DFT results

GGA-PBEsol gives CdAlAsTe [R3m] (remark: without LO-TO splitting) a highest Γ-point phonon frequency of 314 cm⁻¹.
PET-OMAD-S (machine-learned potential) predicts that Hf$_{4}$AlC$_{3}$ [P6$_{3}$/mmc] (remark: without LO-TO splitting) has a highest Γ-point phonon frequency of 627 cm⁻¹.
rVV10 gives C5H5BrClN [Pca21] (at 2 GPa) (remark: without LO-TO splitting) a highest Γ-point phonon frequency of 3165 cm⁻¹.
r²SCAN gives a sheet of Ge2SeTe (+1.5% biaxial strain in its plane) (remark: doubtful: it relaxed to a cell whose proportions differ from the given one's by over 8%; without LO-TO splitting) a highest Γ-point phonon frequency of 230 cm⁻¹.
GGA-PBEsol gives CdSbS$_{2}$Cl [C2/m] (remark: without LO-TO splitting) a highest Γ-point phonon frequency of 314 cm⁻¹.
MACE-MPA-0 (machine-learned potential) predicts that Nb$_{5}$Ga$_{2}$C$_{3}$ [R$\bar{3}$m] (remark: without LO-TO splitting) has a highest Γ-point phonon frequency of 563 cm⁻¹.
GGA-PBEsol predicts that Pt10PbSi [Pmmm] (remark: without LO-TO splitting) has a highest Γ-point phonon frequency of 217 cm⁻¹.
MACE-MPA-0 (machine-learned potential) gives V$_{2}$Mn$_{3}$CoSi$_{2}$ [R3m] (remark: without LO-TO splitting) a highest Γ-point phonon frequency of 349 cm⁻¹.
rVV10 predicts that octafluoronaphthalene (C$_{10}$F$_{8}$) (remark: without LO-TO splitting) has a highest Γ-point phonon frequency of 1627 cm⁻¹.
PET-OMat-S (machine-learned potential) predicts that Fe$_{2}$CoPd [I4/mmm] (remark: without LO-TO splitting) has a highest Γ-point phonon frequency of 249 cm⁻¹.
MACE-MPA-0 (machine-learned potential) predicts that Hf$_{5}$ZrSe$_{3}$ [R3] (remark: without LO-TO splitting) has a highest Γ-point phonon frequency of 186 cm⁻¹.
GGA-PBEsol predicts that K$_{2}$TlNbO$_{4}$ [I$\bar{4}$2m] (remark: without LO-TO splitting) has a highest Γ-point phonon frequency of 795 cm⁻¹.
GGA-PBEsol gives Na4UO5 [I4/m] (+2.25% uniaxial strain along [001], other dimensions held) (remark: without LO-TO splitting) a highest Γ-point phonon frequency of 669 cm⁻¹.
GGA-PBEsol predicts that ScInSe$_{2}$O$_{8}$ [P$\bar{3}$m1] (remark: without LO-TO splitting) has a highest Γ-point phonon frequency of 952 cm⁻¹.
GGA-PBEsol predicts that HfZrTi$_{2}$Cr$_{2}$Ru$_{2}$ [P$\bar{4}$m2] (remark: without LO-TO splitting) has a highest Γ-point phonon frequency of 245 cm⁻¹.
GGA-PBEsol gives CaLu$_{2}$O$_{4}$ [Fd$\bar{3}$m] (remark: without LO-TO splitting) a highest Γ-point phonon frequency of 578 cm⁻¹.